{"formula": "rhombohedral ordered PbTe0.5S0.5", "sg": "R-3m", "case": "(11-20) facet, film 8.7 angstroms in thickness", "xc": "WC", "calculated VBM–CBM gap [eV]": 1.07}